Computed values

Within BLYP, a Ta atom occupying a Ti lattice site (TaTi) in tetragonal Au2Ti (I4/mmm, tetragonal) (1/9 substitution) is found to have a density of states within about 0.4 eV of the Fermi level of 0.692 states/eV per atom, a spin polarisation near the Fermi level of 29.38 %, a net spin moment of the cell of 4.009 μB and a largest spin moment on one atom of 0.465 μB.
A Ga atom occupying a Fe lattice site (GaFe) in cubic Fe3Ge (Pm-3m, cubic) (1/24 substitution) was studied in HSE12s, where its density of states within about 0.4 eV of the Fermi level equals 0.256 states/eV per atom, its spin polarisation near the Fermi level equals -25.44 %, its net spin moment of the cell equals 65.75 μB and its largest spin moment on one atom equals 3.092 μB.
Within TPSS, a Pt atom occupying a Mn lattice site (PtMn) in orthorhombic Al6Mn (Cmcm, orthorhombic) (1/6 substitution) is found to have a density of states within about 0.4 eV of the Fermi level of 0.312 states/eV per atom.
Within GGA-PBEsol, trigonal Pb3Fe2TaO9 (P-3m1, trigonal) is found to have a density of states within about 0.4 eV of the Fermi level of 0.254 states/eV per atom, a spin polarisation near the Fermi level of -50.15 % and a largest spin moment on one atom of 2.858 μB.